Compound  Symmetry  Method  Maximum local magnetic moment [Bohr magnetons]  μ0M [T]  E(lowest non-FM order) − E(FM) [meV per magnetic atom]
RbFe2F7  P4/mmm  r²SCAN+U  4.03  0.00  -139
Rb3NiO3  P42nm, tetragonal  r2SCAN  1.71  0.21  1